Task: estimate the PBEsol result for tetragonal Pt5LiAg2 [I4/mmm, tetragonal] ((001)-plane biaxial strain: +3%, cell clamped out of plane).
Answer: computed Eg 0.00 eV

Task: estimate the optB88-vdW result for CdY [Pm-3m] (on the lattice of ZnY).
Answer: elastic modulus C44 61.16 GPa and Poisson's ratio (Hill) 0.360

Task: estimate the HSE06 result for cubic CaZn [Pm-3m, cubic].
Answer: computed Eg 0.00 eV

Task: estimate the PBEsol result for orthorhombic Ga2B4AsSb5 [Pmm2, orthorhombic].
Answer: V/N 20.2 A^3/atom

Q: What does r2SCAN give for monoclinic La2Au2CuPt3 [Cm, monoclinic] ((001)-plane biaxial strain: +2.4%, cell clamped out of plane)?
A: The energy relative to the unstrained structure is 16.03 meV atom⁻¹ and the average in-plane normal stress (+ tensile, − compressive) is 5.078 GPa.

Q: What does HSE06 give for tetragonal RbCo2Se2 [I4/mmm, tetragonal] (in the CsCo2Se2 lattice)?
A: The computed Eg is 0.00 eV.

Q: What does PBEsol give for orthorhombic Ca3MgS4 [Cmmm, orthorhombic]?
A: The computed minimum direct energy gap is 2.317 eV.

Task: estimate the PBEsol result for orthorhombic Ca2HgO3 [Immm, orthorhombic].
Answer: K0 118 GPa